Computed values

- amorphous phase of InGaZnO4 (3 K/ps quench), O atom (neighbours Zn at 1.97 Å (which has 4 O), In at 2.08 Å (5 O), In at 2.17 Å (6 O)), defect-free, quenched sample 1, 1 eV broadening, energy scale calibrated to ZnO's measured peak: r²SCAN with a full core hole (remark: not checked against measurements; a learned potential made the glass) peak cross-section of the O K-edge absorption (1st of 3 peaks) 0.97 Mb, peak cross-section of the O K-edge absorption (2nd of 3 peaks) 0.78 Mb, peak cross-section of the O K-edge absorption (3rd of 3 peaks) 0.48 Mb